First-principles data

CuPd<sub>14</sub>Sc in P4/mmm / DFT (r2SCAN) / number of electrons in occupied 3d states per Sc atom: 1.7 / E<sub>F</sub>-referenced center of mass of the occupied Sc 3d partial DOS: -2.81 eV / number of electrons in occupied 4d states per Pd atom: 9.3 / E<sub>F</sub>-referenced center of mass of the occupied Pd 4d partial DOS: -2.54 eV / number of electrons in occupied 3d states per Cu atom: 9.8 / E<sub>F</sub>-referenced center of mass of the occupied Cu 3d partial DOS: -1.95 eV
KNa<sub>2</sub>Sb in Fm-3m / r2SCAN+rVV10 / number of electrons in occupied 3p states per K atom: 6.0 / centre of gravity of the occupied K 3p states with respect to the top of the valence band: -15.05 eV / number of electrons in occupied 5s states per Sb atom: 1.7 / centre of gravity of the occupied Sb 5s states with respect to the top of the valence band: -7.86 eV / number of electrons in occupied 5p states per Sb atom: 4.8 / centre of gravity of the occupied Sb 5p states with respect to the top of the valence band: -0.99 eV
TiV6Al in Amm2 / DFT (r2SCAN) / number of electrons in occupied 3d states per Ti atom: 3.0 / E<sub>F</sub>-referenced center of mass of the occupied Ti 3d partial DOS: -1.68 eV / number of electrons in occupied 3d states per V atom: 3.9 / E<sub>F</sub>-referenced center of mass of the occupied V 3d partial DOS: -1.74 eV / number of electrons in occupied 3p states per Al atom: 2.8 / E<sub>F</sub>-referenced center of mass of the occupied Al 3p partial DOS: -2.79 eV
Ag<sub>3</sub>Mn<sub>4</sub>O<sub>12</sub>Sr in Im-3 / r2SCAN+U / number of electrons in occupied 4d states per Ag atom: 9.1 / E<sub>F</sub>-referenced center of mass of the occupied Ag 4d partial DOS: -4.70 eV / number of electrons in occupied 3d states per Mn atom: 4.9 / E<sub>F</sub>-referenced center of mass of the occupied Mn 3d partial DOS: -4.44 eV / number of electrons in occupied 2p states per O atom: 5.0 / E<sub>F</sub>-referenced center of mass of the occupied O 2p partial DOS: -3.90 eV
O<sub>6</sub>RbUW in Imma / r2SCAN+U / number of electrons in occupied 5d states per W atom: 2.9 / centre of gravity of the occupied W 5d states with respect to the top of the valence band: -5.14 eV / number of electrons in occupied 2p states per O atom: 4.8 / centre of gravity of the occupied O 2p states with respect to the top of the valence band: -3.11 eV
BaPd<sub>2</sub>Sr<sub>3</sub> in C2/m / r2SCAN+rVV10 / number of electrons in occupied 5p states per Ba atom: 6.0 / E<sub>F</sub>-referenced center of mass of the occupied Ba 5p partial DOS: -14.07 eV / number of electrons in occupied 4d states per Pd atom: 9.7 / E<sub>F</sub>-referenced center of mass of the occupied Pd 4d partial DOS: -2.78 eV
AlAu<sub>2</sub>Y in R-3m / DFT (r2SCAN) / number of electrons in occupied 4d states per Y atom: 2.1 / E<sub>F</sub>-referenced center of mass of the occupied Y 4d partial DOS: -2.90 eV / number of electrons in occupied 5d states per Au atom: 9.6 / E<sub>F</sub>-referenced center of mass of the occupied Au 5d partial DOS: -5.32 eV / number of electrons in occupied 3p states per Al atom: 2.5 / E<sub>F</sub>-referenced center of mass of the occupied Al 3p partial DOS: -3.40 eV
Au<sub>15</sub>Ba<sub>2</sub>Pd<sub>2</sub> in R-3m / DFT (r2SCAN) / number of electrons in occupied 5p states per Ba atom: 6.0 / E<sub>F</sub>-referenced center of mass of the occupied Ba 5p partial DOS: -13.51 eV / number of electrons in occupied 4d states per Pd atom: 9.6 / E<sub>F</sub>-referenced center of mass of the occupied Pd 4d partial DOS: -1.77 eV / number of electrons in occupied 5d states per Au atom: 9.8 / E<sub>F</sub>-referenced center of mass of the occupied Au 5d partial DOS: -4.35 eV
IrNi<sub>2</sub>Zr in P4/mmm / DFT (r2SCAN) / number of electrons in occupied 4d states per Zr atom: 3.2 / E<sub>F</sub>-referenced center of mass of the occupied Zr 4d partial DOS: -3.20 eV / number of electrons in occupied 3d states per Ni atom: 8.8 / E<sub>F</sub>-referenced center of mass of the occupied Ni 3d partial DOS: -1.88 eV / number of electrons in occupied 5d states per Ir atom: 8.1 / E<sub>F</sub>-referenced center of mass of the occupied Ir 5d partial DOS: -3.01 eV
LaRhZr in P4/nmm / DFT (r2SCAN) / number of electrons in occupied 5d states per La atom: 2.3 / E<sub>F</sub>-referenced center of mass of the occupied La 5d partial DOS: -1.58 eV / number of electrons in occupied 4f states per La atom: 0.1 / E<sub>F</sub>-referenced center of mass of the occupied La 4f partial DOS: -1.78 eV / number of electrons in occupied 4d states per Zr atom: 2.9 / E<sub>F</sub>-referenced center of mass of the occupied Zr 4d partial DOS: -2.13 eV
ORb<sub>2</sub>S<sub>3</sub>U in Immm / r2SCAN+rVV10 / number of electrons in occupied 2p states per O atom: 4.4 / centre of gravity of the occupied O 2p states with respect to the top of the valence band: -3.80 eV / number of electrons in occupied 3p states per S atom: 4.6 / centre of gravity of the occupied S 3p states with respect to the top of the valence band: -1.34 eV
Ac<sub>2</sub>O<sub>6</sub>Rb<sub>3</sub>Y in C2/m / DFT (r2SCAN) / number of electrons in occupied 5f states per Ac atom: 0.5 / centre of gravity of the occupied Ac 5f states with respect to the top of the valence band: -1.03 eV / number of electrons in occupied 2p states per O atom: 5.0 / centre of gravity of the occupied O 2p states with respect to the top of the valence band: -1.03 eV
EuGdSe2 in R-3m / r2SCAN+rVV10 / number of electrons in occupied 5d states per Eu atom: 1.6 / number of electrons in occupied 4f states per Eu atom: 6.9 / E<sub>F</sub>-referenced center of mass of the occupied Eu 4f partial DOS: -0.64 eV / number of electrons in occupied 5d states per Gd atom: 2.1 / number of electrons in occupied 4f states per Gd atom: 7.1 / E<sub>F</sub>-referenced center of mass of the occupied Gd 4f partial DOS: -6.32 eV
NaO<sub>4</sub>PSr in Pnma / DFT (r2SCAN) / number of electrons in occupied 3p states per P atom: 1.0 / centre of gravity of the occupied P 3p states with respect to the top of the valence band: -4.63 eV / number of electrons in occupied 2p states per O atom: 5.1 / centre of gravity of the occupied O 2p states with respect to the top of the valence band: -2.28 eV
Ir3MnY2Ge4 in #115 / DFT (r2SCAN) / number of electrons in occupied 4d states per Y atom: 2.0 / E<sub>F</sub>-referenced center of mass of the occupied Y 4d partial DOS: -2.68 eV / number of electrons in occupied 3d states per Mn atom: 5.6 / E<sub>F</sub>-referenced center of mass of the occupied Mn 3d partial DOS: -3.00 eV / number of electrons in occupied 5d states per Ir atom: 8.1 / E<sub>F</sub>-referenced center of mass of the occupied Ir 5d partial DOS: -3.11 eV
Ti4GaSb in P4/mcc / DFT (r2SCAN) / number of electrons in occupied 5s states per Sb atom: 1.5 / E<sub>F</sub>-referenced center of mass of the occupied Sb 5s partial DOS: -10.63 eV / number of electrons in occupied 5p states per Sb atom: 3.7 / E<sub>F</sub>-referenced center of mass of the occupied Sb 5p partial DOS: -4.23 eV